DFT results

crystal & symmetry & theory & net magnetization [μB/atom] \\
\hline
Tl$_{2}$V$_{2}$HBr$_{5}$ & C2/m, no. 12 & r2SCAN+U+rVV10 & 0.00 \\
CsCuNiF$_{6}$ & Imma, no. 74 & r²SCAN & 0.00 \\
hexagonal CsAlF4 & P-62m & GGA-PBE & 0.00 \\
NaLiGa$_{2}$Te$_{4}$ & I$\bar{4}$, no. 82 & r²SCAN & 0.00 \\
Tl$_{2}$HfBr$_{6}$ & Fm$\bar{3}$m, no. 225 & GGA-PBE & 0.00 \\
YNiSi2 & Cmcm & r²SCAN & 0.00 \\
Cs$_{2}$SrCaH$_{6}$ & Fm$\bar{3}$m, no. 225 & r²SCAN & 0.00 \\
NaAlTe$_{2}$ & I$\bar{4}$2d, no. 122 & HSE & 0.00 \\